Task: estimate the rev-vdW-DF2//r2SCAN+rVV10 result for the etch step (*N)2(*NH)SiF + ClF3(g) → (*N)2SiF2 + *NH(ClF2) (ClF3 breaking the Si-N back bond (to *NH)) on β-Si<sub>3</sub>N<sub>4</sub>(0001) surface with 6.0 NH<sub>2</sub> and 6.0 NH groups per nm² (1.50 nm² slab cell) (remark: not checked against measurements; other bonds change too).
Answer: reaction energy ΔE = E(product) − E(separated reactants), most favorable site found 1.54 eV

Q: What does PBEsol on rescaled r2SCAN geometries give for the Si_Cu-O_i pair in Cu (copper) (space group Fm-3m) (supercell with 108 lattice sites) (remark: not checked against measurements; only an order of magnitude, with no vibrational entropy)?
A: The log₁₀ K<sub>eq</sub> for the pairing reaction X + Y ⇌ XY at 100 °C (dilute limit, concentrations normalized per host atom) is 9.5 and the log₁₀ K<sub>eq</sub> for the pairing reaction X + Y ⇌ XY at 400 °C (dilute limit, concentrations normalized per host atom) is 5.7.